- gaseous CH2CCO, 10 Pa in 100 Pa of N2: unimolecular rate theory on r2SCAN-D4//PBE0-D3(BJ) (remark: the same calculation in ωB97M-V missed its lab check on main-group rates; faster routes may be missing) log10(k_max / s⁻¹) for total one-step unimolecular decomposition at 100 °C, with k_max an upper bound -18.0, log10(k_max / s⁻¹) for total one-step unimolecular decomposition at 200 °C, with k_max an upper bound -11.5, log10(k_max / s⁻¹) for total one-step unimolecular decomposition at 300 °C, with k_max an upper bound -7.2, log10(k_max / s⁻¹) for total one-step unimolecular decomposition at 400 °C, with k_max an upper bound -4.3, minimum possible temperature for the overall single-step unimolecular decomposition rate to reach 0.01 s⁻¹ 515 °C
- InGaZnO4 (P2/m), Zn_Ga defect, Ga and Zn ordered in rows, charge +1, spin 1, about Cs symmetry, nucleus: In with 6 O at 2.16 to 2.23 Å, 4.68 Å from the atom with the most spin: DD-PBE0 on HSE06 geometries (remark: the isotropic part lacks core polarization) isotropic hyperfine coupling constant a_iso for ¹¹⁵In -10.3 MHz, anisotropic ¹¹⁵In hyperfine interaction constant b (A∥ = a + 2b) 0.23 MHz
- gas-phase reaction GeMe3Et → GeMe3 + Et: a collision-limit estimate on PBE0-D3(BJ) (remark: not checked against measurements) upper limit of log10 k∞ (k∞ in s⁻¹) at 200 °C -14.4, upper limit of log10 k∞ (k∞ in s⁻¹) at 300 °C -8.5, upper limit of log10 k∞ (k∞ in s⁻¹) at 400 °C -4.3
- hexagonal SiC (4H, P6₃mc) with 3.0×10²¹ Te atoms/cm³ occupying 6.25% of the C positions, periodic array of neutral dopants, site beside 4 Si (hexagonal), at the undoped r2SCAN lattice, site symmetry 3m, no spin-orbit coupling: r²SCAN (remark: not checked against measurements; another form is close in energy, and other methods may prefer it; the conduction band edge is ill-defined) shift on doping of the fourth-lowest level into which the conduction band edge splits 0.267 eV, spectral weight of the fourth-lowest level into which the conduction band edge splits 26 %
- RP-phase Sr2ZrO4, (001) film at +2% biaxial strain, space group P42/ncm: GGA-PBEsol (remark: not checked against measurements) frequency of the lowest optical mode at Γ in the 28-atom cell without LO-TO splitting 65 cm⁻¹, highest Γ-point optical phonon frequency (28-atom cell, without LO-TO splitting) 725 cm⁻¹
- reaction Mo(Cp)* → Mo* + (Cp)* on Si-terminated hexagonal MoSi2(10-11): harmonic transition-state theory on RPBE//rev-vdW-DF2 (remark: only an estimate, as no saddle converged) log₁₀ of the forward rate constant k_f (s⁻¹) at 200 °C -14.7, log₁₀ of the forward rate constant k_f (s⁻¹) at 300 °C -9.9, log₁₀ of the forward rate constant k_f (s⁻¹) at 400 °C -6.5, 300 °C reverse rate constant per site at unit coverages, log10(k/s⁻¹) 9.2
- anatase TiO2 (I41/amd), interstitial Pt, in the growth that favours it most, with chemical potentials relative to the elements of 0 eV for Pt: r2SCAN with HSE06 band edges (remark: a lower state may be missing; not checked against measurements) formation energy at the VBM for charge state +3 -3.82 eV, formation energy at the VBM for charge state +2 -2.59 eV
- W at the (11-22)[1-100] symmetric tilt grain boundary in hcp Ru, substituting for Ru, 4.23 solute atoms per nm²: r2SCAN + Landauer transport (remark: this method missed its lab check on pure metals' clean boundaries; may not be converged) ΔRA relative to the clean boundary 0.136 fΩ m², specific resistance (resistance × area) 0.528 fΩ m², ⟨R⟩, average electron reflection probability 47.0 %, area-normalized Landauer conductance 0.8901 ×10¹⁵ S/m²
- a single Mo adatom at a close-packed step, with Si in every second site of its edge, of Mo(110): r2SCAN+rVV10 (remark: the adatom is metastable, as it's lower once it enters or rearranges the surface; the slab's magnetism may be an artefact; the added element's arrangement is assumed) step-foot site energy referenced to the terrace -0.396 eV
- Mn-for-Hf substitution in a freestanding 1T-phase HfS2 monolayer: rev-vdW-DF2 (remark: not checked against measurements) formation energy when neutral (from α-Mn and hcp Hf) 3.65 eV
- interstitial Cl in amorphous In-Ga-Zn oxide (In:Ga:Zn = 2:3:1), at a site where it rests at charge -1 as a chloride ion, with Cl bonded to In at 2.47 Å, In at 2.67 Å, Fermi level at the conduction band minimum, against ½Cl2: HSE (remark: a learned potential made the glass; not checked against measurements; one site in one model) energy of formation for charge state -1 -0.42 eV
- hydroxylated monoclinic HfO2(-111) with 2.3 terminal and 2.3 bridging OH/nm², reaction O-H* + TaCl5 → O-TaCl4* + HCl (first ligand exchange), 1.31 nm² cell: transition-state theory on ωB97M-V//r2SCAN+rVV10 (remark: r2SCAN+rVV10 missed its lab check on barriers; other bonds change too; the products lie above the transition state; the saddle may be that of another motion) log10 k_ads→TS (k in s⁻¹) at 100 °C -1.3, log10 k_ads→TS (k in s⁻¹) at 200 °C 1.8, log10 k_ads→TS (k in s⁻¹) at 300 °C 3.8, log10 k_ads→TS (k in s⁻¹) at 400 °C 5.3